DFT results

Q: What does RPBE on rescaled PBEsol geometries give for a suspended (100)-oriented film, 1.21 nm in thickness, of Co (No. 225) ([011] transport, 7 ML slab, 300 K) (remark: not checked against measurements)?
A: The Sharvin conductance per unit width with E_F shifted by -0.2 eV is 22.2 G₀/nm, the Sharvin conductance per unit width with E_F shifted by -0.1 eV is 22.0 G₀/nm, the Sharvin conductance per unit width with E_F shifted by +0.1 eV is 21.7 G₀/nm and the Sharvin conductance per unit width with E_F shifted by +0.2 eV is 22.6 G₀/nm.

Task: estimate the rev-vdW-DF2 result for SiH adsorbed on Mo(321) (1.11 nm² surface supercell).
Answer: average formation energy per adsorbate at a coverage of 0.9 nm⁻², relative to gas-phase SiH4 and H2 -1.89 eV, average formation energy per adsorbate at a coverage of 3.6 nm⁻², relative to gas-phase SiH4 and H2 -1.81 eV, average formation energy per adsorbate at a coverage of 5.4 nm⁻², relative to gas-phase SiH4 and H2 -1.70 eV, average formation energy per adsorbate at a coverage of 7.2 nm⁻², relative to gas-phase SiH4 and H2 -1.61 eV, average formation energy per adsorbate at a coverage of 9.0 nm⁻², relative to gas-phase SiH4 and H2 -1.53 eV and average formation energy per adsorbate at a coverage of 10.8 nm⁻², relative to gas-phase SiH4 and H2 -1.50 eV